DFT results

t-ZrO2, platinum at an interstitial site (Pt_i); DD-RSH-CAM; distance from the Pt atom to its nearest neighbour, O (charge +5) 1.94 Å; distance from the Pt atom to its nearest neighbour, O (charge +4) 1.97 Å; distance from the Pt atom to its nearest neighbour, O (charge +2) 1.97 Å; distance from the Pt atom to its nearest neighbour, O (charge 0) 1.97 Å